Simulation summary

monoclinic ZrMo₂O₈ (space group C2/m) by Boltzmann equation in r2SCAN+rVV10 => fractional contribution of intermode tunnelling to κph at room temperature from the phonon Boltzmann equation in r2SCAN 20.05 %, highest-to-lowest directional ratio of lattice thermal conductivity κl at room temperature obtained by solving the BTE with r2SCAN force constants 1.88, worst-direction phonon thermal conductivity kph at room temperature (Boltzmann transport, r2SCAN) 1.51 W/mK, average phonon broadening relative to mode frequency at room temperature from the BTE with the r2SCAN functional 4.91 %, average lattice thermal conductivity at room temperature (r2SCAN+rVV10) 2.15 W/mK
trigonal SrZn₂N₂ (space group P3̄m1) by Boltzmann equation in r2SCAN => fractional contribution of intermode tunnelling to κph at room temperature from the phonon Boltzmann equation in r2SCAN 2.77 %, highest-to-lowest directional ratio of lattice thermal conductivity κl at room temperature obtained by solving the BTE with r2SCAN force constants 1.06, worst-direction phonon thermal conductivity kph at room temperature (Boltzmann transport, r2SCAN) 8.43 W/mK, average phonon broadening relative to mode frequency at room temperature from the BTE with the r2SCAN functional 3.22 %, orientation-averaged phonon thermal conductivity at room temperature from r²SCAN Boltzmann transport calculations 8.59 W/mK
monoclinic Al₂Si₂O₇ (space group C2/c) by Boltzmann equation in r2SCAN => fractional contribution of intermode tunnelling to κph at room temperature from the phonon Boltzmann equation in r2SCAN 2.49 %, highest-to-lowest directional ratio of lattice thermal conductivity κl at room temperature obtained by solving the BTE with r2SCAN force constants 1.20, worst-direction phonon thermal conductivity kph at room temperature (Boltzmann transport, r2SCAN) 20.09 W/mK, average phonon broadening relative to mode frequency at room temperature from the BTE with the r2SCAN functional 0.74 %, orientation-averaged phonon thermal conductivity at room temperature from r²SCAN Boltzmann transport calculations 21.81 W/mK
monoclinic ScO₂ (space group C2/m) by Boltzmann equation in r2SCAN => fractional contribution of intermode tunnelling to κph at room temperature from the phonon Boltzmann equation in r2SCAN 1.03 %, highest-to-lowest directional ratio of lattice thermal conductivity κl at room temperature obtained by solving the BTE with r2SCAN force constants 1.18, worst-direction phonon thermal conductivity kph at room temperature (Boltzmann transport, r2SCAN) 22.35 W/mK, average phonon broadening relative to mode frequency at room temperature from the BTE with the r2SCAN functional 0.84 %, orientation-averaged phonon thermal conductivity at room temperature from r²SCAN Boltzmann transport calculations 24.37 W/mK, average lattice thermal conductivity at room temperature for a grain size of 20 nm (r2SCAN) 10.2 W/mK
Sr3SiO (space group Pnma) by Boltzmann equation in r2SCAN+rVV10 => fractional contribution of intermode tunnelling to κph at room temperature from the phonon Boltzmann equation in r2SCAN 11.89 %, highest-to-lowest directional ratio of lattice thermal conductivity κl at room temperature obtained by solving the BTE with r2SCAN force constants 1.05, worst-direction phonon thermal conductivity kph at room temperature (Boltzmann transport, r2SCAN) 2.72 W/mK, average phonon broadening relative to mode frequency at room temperature from the BTE with the r2SCAN functional 2.68 %, average lattice thermal conductivity at room temperature (r2SCAN+rVV10) 2.79 W/mK
rhombohedral Sb₂Te₃ by Boltzmann equation in r2SCAN+rVV10 => fractional contribution of intermode tunnelling to κph at room temperature from the phonon Boltzmann equation in r2SCAN 9.69 %, κ_lat anisotropy (most conductive over least conductive direction) at room temperature in r2SCAN with a dispersion correction 2.85, worst-direction phonon thermal conductivity kph at room temperature (Boltzmann transport, r2SCAN) 0.72 W/mK, mean fractional phonon linewidth ⟨Γ/ω⟩ at room temperature from vdW-corrected r²SCAN 3.2 %, orientation-averaged phonon thermal conductivity at room temperature from r²SCAN Boltzmann transport calculations 1.61 W/mK; vs experimental value: thermal conductivity = 2.4 W/(m K) (tetradymite, 300 K)
chalcopyrite CuAlTe₂ by Boltzmann equation in r2SCAN => fractional contribution of intermode tunnelling to κph at room temperature from the phonon Boltzmann equation in r2SCAN 1.00 %, κL,max/κL,min (r2SCAN, 300 K) 1.01, κ_lat along the lowest-conductivity axis (T = 300 K, r²SCAN) 9.78 W/mK, average frequency-normalised phonon broadening at room temperature at the r2SCAN level 1.1 %, orientation-averaged phonon thermal conductivity at room temperature from r²SCAN Boltzmann transport calculations 9.86 W/mK; vs experimental value: thermal conductivity = 0.032 W/(cm K) (chalcopyrite)
CuPt-ordered GaAs₀.₅P₀.₅ by Boltzmann equation in r2SCAN => fractional contribution of intermode tunnelling to κph at room temperature from the phonon Boltzmann equation in r2SCAN 0.23 %, highest-to-lowest directional ratio of lattice thermal conductivity κl at room temperature obtained by solving the BTE with r2SCAN force constants 1.10, worst-direction phonon thermal conductivity kph at room temperature (Boltzmann transport, r2SCAN) 39.32 W/mK, average phonon broadening relative to mode frequency at room temperature from the BTE with the r2SCAN functional 0.56 %, mean phonon thermal conductivity at room temperature calculated with the r2SCAN functional 42.1 W/mK; vs experimental value: GaAs0.5P0.5 (alloy, F-43m): thermal conductivity = 14 W/(m K) (polycrystal, 273 K, Te-, Se- or Si-doped, n = 2-4e18 cm-3)
CaSc2O4 (space group Pnma) by Boltzmann equation in r2SCAN => fractional contribution of intermode tunnelling to κph at room temperature from the phonon Boltzmann equation in r2SCAN 9.64 %, highest-to-lowest directional ratio of lattice thermal conductivity κl at room temperature obtained by solving the BTE with r2SCAN force constants 2.40, κ_lat along the lowest-conductivity axis (T = 300 K, r²SCAN) 4.78 W/mK, average phonon broadening relative to mode frequency at room temperature from the BTE with the r2SCAN functional 1.83 %, orientation-averaged phonon thermal conductivity at room temperature from r²SCAN Boltzmann transport calculations 7.04 W/mK
delafossite AgScO₂ (space group R3̄m) by Boltzmann equation in r2SCAN => fractional contribution of intermode tunnelling to κph at room temperature from the phonon Boltzmann equation in r2SCAN 0.75 %, highest-to-lowest directional ratio of lattice thermal conductivity κl at room temperature obtained by solving the BTE with r2SCAN force constants 1.38, worst-direction phonon thermal conductivity kph at room temperature (Boltzmann transport, r2SCAN) 21.28 W/mK, average frequency-normalised phonon broadening at room temperature at the r2SCAN level 3.3 %, orientation-averaged phonon thermal conductivity at room temperature from r²SCAN Boltzmann transport calculations 23.95 W/mK
wolframite InNbO₄ by Boltzmann equation in r2SCAN => fractional contribution of intermode tunnelling to κph at room temperature from the phonon Boltzmann equation in r2SCAN 3.94 %, highest-to-lowest directional ratio of lattice thermal conductivity κl at room temperature obtained by solving the BTE with r2SCAN force constants 1.81, worst-direction phonon thermal conductivity kph at room temperature (Boltzmann transport, r2SCAN) 6.84 W/mK, average frequency-normalised phonon broadening at room temperature at the r2SCAN level 1.7 %, mean phonon thermal conductivity at room temperature calculated with the r2SCAN functional 9.78 W/mK
monoclinic Zn₂HfO₄ (space group C2/m) by Boltzmann equation in r2SCAN => fractional contribution of intermode tunnelling to κph at room temperature from the phonon Boltzmann equation in r2SCAN 2.02 %, highest-to-lowest directional ratio of lattice thermal conductivity κl at room temperature obtained by solving the BTE with r2SCAN force constants 2.08, κ_lat along the lowest-conductivity axis (T = 300 K, r²SCAN) 8.00 W/mK, average phonon broadening relative to mode frequency at room temperature from the BTE with the r2SCAN functional 2.21 %, orientation-averaged phonon thermal conductivity at room temperature from r²SCAN Boltzmann transport calculations 12.38 W/mK